{"formula": "interstitial O near the interface of SiO2 on Si3N4", "case": "2.9 Å into the amorphous Si3N4 from interface 1, bonded to 2 Si at charge +1, bonded to 2 Si at charge -2", "xc": "HSE06 hybrid DFT", "remark": "one site in one model; the glass itself may hold the carrier; includes a wider rearrangement of the stack; this method missed its lab check", "vertical CTL (+1 → 0) referenced to the VBM of a-Si3N4 [eV]": 1.57, "E(q = 0, geometry of q = +1) − E(q = 0, relaxed geometry) [eV]": 1.09, "mass-weighted distortion ΔQ (+1/0) [amu^½ Å]": 1.5}